DFT results

Within DFT (r2SCAN), Nb7Sn (I4/mmm, No. 139) (under biaxial strain of +1.2% in the (110) plane) is found to have a lattice constant a of 4.689 Å, a c of 13.60 Å, a D_calc of 8.549 g/cm^3, a mean NN distance of 2.850 Å, a minimum distance from Nb to its nearest neighbors of 2.815 Å and a maximum first-shell Nb–neighbour separation r_max of 3.597 Å.

In2Cu2BiSb (P-4m2) (at 1 GPa) was studied in DFT (r2SCAN), where its lattice constant a equals 4.586 Å, its c equals 6.456 Å, its D_calc equals 8.408 g/cm^3, its mean NN distance equals 2.787 Å, its minimum distance from In to its nearest neighbors equals 2.752 Å and its maximum first-shell In–neighbour separation r_max equals 3.243 Å.